First-principles data

Within PBEsol, Li<sub>2</sub>BaSrH<sub>6</sub> in P4/mmm, no. 123 is found to have a cell volume per atom of 11.5 A^3/atom.

Within LAK, SiSn in Cm, no. 8 (remark: doubtful: it includes the strain energy of another functional's geometry) is found to have a ΔH<sub>f</sub> of 0.23 eV per atom.

Within PET-OMat-S (machine-learned potential), PdIr<sub>3</sub>Ge<sub>4</sub> in Pm, no. 6 is found to have a frequency of the lowest Γ-point optical mode (negative values denote imaginary frequencies) of 75.67 cm^-1.

Within CHGNet 0.3.0 (machine-learned potential), CuIn<sub>2</sub>SnO<sub>6</sub> in P-6m2, no. 187 ((0001) plane strained biaxially by +0.5%) is found to have a cell volume per atom of 13.1 A^3/atom.

Os in P63/mmc (+2.25% biaxial strain in the (0001) plane) was studied in r2SCAN, where its density of states N(E) averaged over approximately E<sub>F</sub> ± 0.2 eV equals 0.567 states/eV per atom, its mean Fermi speed equals 7.934 10⁵ m/s, its strain energy E<sub>s</sub> equals 36.39 meV per atom and its average in-plane stress (tensile positive) equals 17.39 GPa.

SnPbS<sub>2</sub> in P4/mmm, no. 123 was studied in MACE-MPA-0 (machine-learned potential), where its cell volume per atom equals 26.2 A^3/atom.

GaTaO4 in Pmc21 was studied in MACE-MPA-0 (machine-learned potential), where its frequency of the lowest Γ-point optical mode (negative values denote imaginary frequencies) equals 27.30 cm^-1.

HfMoS<sub>2</sub>Te<sub>2</sub> in P3m1, no. 156 ((0001) plane strained biaxially by +1.6%) was studied in rev-vdW-DF2, where its strain perpendicular to the (0001) plane equals -1.284 %.

Mo<sub>3</sub>IrCuAl<sub>3</sub> in P3m1, no. 156 ((0001) plane strained biaxially by -1%) was studied in PBEsol, where its strain perpendicular to the (0001) plane equals 0.676 %.

cubic Rb<sub>2</sub>S ((001) plane strained biaxially by -1%) was studied in r2SCAN, where its strain energy E<sub>s</sub> equals 0.852 meV per atom and its average in-plane stress (tensile positive) equals -0.331 GPa.

Within r2SCAN, Pb<sub>2</sub>Sn<sub>2</sub>O<sub>5</sub>Te in I422, no. 97 (at p = 2 GPa) is found to have a unit-cell edge length a of 5.807 Å, a unit-cell edge length c of 9.635 Å, a ρ<sub>calc</sub> of 8.783 g/cm^3, a ⟨d<sub>NN</sub>⟩ of 2.333 Å and an average nearest-neighbor distance at the 8-coordinate Pb site of 2.898 Å.

CdS in P-6m2 was studied in LDA, where its density of states N(E) averaged over approximately E<sub>F</sub> ± 0.4 eV equals 0.241 states/eV per atom.